First-principles data

| formula | symmetry | case | method | remark | hole mass (harmonic mean over directions) [m_e] |
|---|---|---|---|---|---|
| Y2GeSiO7 | Cm | +2% uniaxial strain along [001], other dimensions held | PBEsol | doubtful | 3.284 |